DFT results

formula & space group & method & remark & result \\
\hline
barium aluminum gallium oxide (Ba$_2$AlGa$_3$O$_8$) & No. 1 & PBEsol & doubtful & reciprocal of the direction-averaged inverse hole effective mass 4.566 m_0 \\
intermetallic LiZrRhPb & No. 216 & BEEF-vdW & doubtful & reciprocal of the direction-averaged inverse hole effective mass 0.974 m_0 \\
Al$_2$SSe$_2$ & No. 44 & r2SCAN+D4 & - & reciprocal of the direction-averaged inverse hole effective mass 1.220 m_0 \\
potassium trithioantimonate(III) & No. 160 & MS2 & doubtful & reciprocal of the direction-averaged inverse hole effective mass 3.515 m_0 \\
RbMgAsBr$_3$Cl$_3$ & No. 1 & LDA & doubtful & reciprocal of the direction-averaged inverse hole effective mass 2.983 m_0 \\
potassium sodium thallium iodide (K$_2$NaTlI$_4$) & No. 10 & TASK & - & reciprocal of the direction-averaged inverse hole effective mass 1.528 m_0 \\
lithium bismuth sulfide (Li$_3$BiS$_4$) & No. 121 & r2SCAN & doubtful: two programs disagree under PBEsol & reciprocal of the direction-averaged inverse hole effective mass 0.671 m_0 \\
B3N2P & I-4m2 & LDA & doubtful & reciprocal of the direction-averaged inverse hole effective mass 0.291 m_0 \\
BaMg2SeS2 & Immm & PBEsol & doubtful & reciprocal of the direction-averaged inverse hole effective mass 0.437 m_0 \\
sodium gallium silicide (NaGaSi) & No. 194 & TASK & - & reciprocal of the direction-averaged inverse hole effective mass 0.196 m_0 \\
Fr$_2$NaGaClF$_5$ & No. 107 & r2SCAN & doubtful & reciprocal of the direction-averaged inverse hole effective mass 1.092 m_0 \\
Cu$_2$ZnI$_2$Cl$_2$ & No. 35 & MS-B86bl & - & reciprocal of the direction-averaged inverse hole effective mass 1.044 m_0; Cu$_2$ZnI$_4$–Cu$_2$ZnCl$_4$ mixing energy (P-42m endmembers as reference) 10.23 meV per atom \\
mercury cadmium zinc telluride (HgCd$_2$Zn$_3$Te$_6$) & No. 156 & GLLB-SC & - & reciprocal of the direction-averaged inverse hole effective mass 0.180 m_0 \\
BAl3P3As & P3m1 & PBEsol & - & reciprocal of the direction-averaged inverse hole effective mass 0.334 m_0; G$_{VRH}$ 46.35 GPa; Young's modulus (Voigt–Reuss–Hill average) 118.6 GPa; elastic stiffness constant C$_{11}$ 147.4 GPa; elastic stiffness constant C$_{12}$ 55.78 GPa \\
lithium iridium telluride (LiIrTe$_2$) & No. 194 & SCAN & doubtful & reciprocal of the direction-averaged inverse hole effective mass 0.481 m_0 \\
Ba$_2$SH$_2$ & No. 164 & r2SCAN & - & reciprocal of the direction-averaged inverse hole effective mass 0.722 m_0 \\